Calculated properties

crystal & symmetry & system & theory & remark & result \\
\hline
Cd3ZnSe4 & R3m & at 4 GPa & DFT (PBEsol) & without LO-TO splitting & highest phonon wavenumber at q = 0 (without LO–TO splitting) 240 cm^-1 \\
Cd5HgSe4Te2 & P3m1 & - & GAM & without LO-TO splitting & highest phonon wavenumber at q = 0 (without LO–TO splitting) 171 cm^-1 \\
tetragonal ordered AlAs$_{0.5}$Sb$_{0.5}$ & P4/nmm & - & DFT (PBEsol) & - & V/N 20.4 Å³ per atom \\
cubic Cu$_{2}$Lu & Fd$\bar{3}$m & constrained to the LuIr$_{2}$ lattice & WC & - & N(E) within ~0.2 eV of E$_{F}$ 0.722 states/eV per atom \\
RbInO2 & R-3m & - & r2SCAN meta-GGA & - & effective mass of electrons 0.30 m_0 \\
Fe6ZnGe & P4/mmm & -1.6% biaxial strain in the (001) plane & SevenNet-0 (machine-learned potential) & - & V/N 12.1 Å³ per atom \\
cubic La$_{2}$MgSr & Fm$\bar{3}$m & - & MACE-MPA-0 (machine-learned potential) & - & arithmetic mean of the Voigt and Reuss shear moduli 5.11 GPa; E$_{Hill}$ 14.15 GPa; C$_{11}$ 20.89 GPa; C$_{12}$ 20.45 GPa; C$_{44}$ 15.98 GPa; Poisson's ratio (Voigt–Reuss–Hill average) 0.386 \\
rhombohedral CdPb$_{6}$STe$_{6}$ & R3m & - & DFT (PBEsol) & - & theoretical electronic band gap 0.45 eV \\